Formula & Symmetry & System & Theory & Result \\
\hline
monoclinic HfGe₃O₈ & P2/m, #10 & neutral Hf vacancy, 48-atom simulation cell & DD-r2SCANH & theoretical width of the largest electronic gap close to EF 1.562 eV; theoretical energy separation between the highest filled and lowest empty states 1.021 eV; total spin moment per cell 4 Bohr magnetons; highest spin magnetic moment among all atomic sites 0.846 Bohr magnetons \\
tetragonal Ca₂PdIn₈ intermetallic & P4/mmm, #123 & - & PBEsol & E_f -0.40 eV/atom \\